Simulation summary

Within r2SCAN meta-GGA, MgInAlO4 (P4122) is found to have an avg. Bader charge (Mg) of 1.75 e, an avg. Bader charge (In) of 1.93 e, an avg. Bader charge (Al) of 2.58 e and an avg. Bader charge (O) of -1.56 e.